Simulation summary

Q: What does PBE+D3(BJ) give for a freestanding sheet of MoNbSe4 (Pmma) (2 ML)?
A: The average DOS within approximately ±0.2 eV of the Fermi level is 0.670 states/eV per atom.

Task: estimate the optB88-vdW result for the RhLaGe3 (100) surface (I4mm) (4.5 Å thick).
Answer: average DOS within approximately ±0.2 eV of the Fermi level 0.758 states/eV per atom

Task: estimate the PBE+D3(BJ) result for a freestanding sheet of ReMoS4 (Pmma) (1 layer thick).
Answer: average DOS within approximately ±0.2 eV of the Fermi level 0.510 states/eV per atom

Q: What does PBE give for the (001) surface of CuSe2 (Pa-3) (12.1 Å film)?
A: The average DOS within approximately ±0.2 eV of the Fermi level is 0.567 states/eV per atom.